* TaCo4Au in F-43m, cubic: DFT-r2SCAN crystallographic density Dx 13.3 g/cc
* GaCrAsO6 in P42nm, tetragonal: r2SCAN+U crystallographic density Dx 5.71 g/cc
* Ag2Sb in C2/m, monoclinic: DFT-r2SCAN crystallographic density Dx 9.06 g/cc
* MgV3O4F4 in Pm, monoclinic: r2SCAN+U crystallographic density Dx 3.77 g/cc